At the PBEsol on HSE06 geometries level, the Ba-W pair (Ba_Hf–W_Hf) in baddeleyite-type HfO2 (charge -2, spin 1, about C1 symmetry, nucleus: Ba with 8 O at 2.35 to 3.34 Å, part of the defect, 3.38 Å from the atom with the most spin) shows a quadrupole coupling eQVzz/h of ¹³⁷Ba of 115 MHz and a net spin on the atom (in its Voronoi cell) of 0.002 electrons.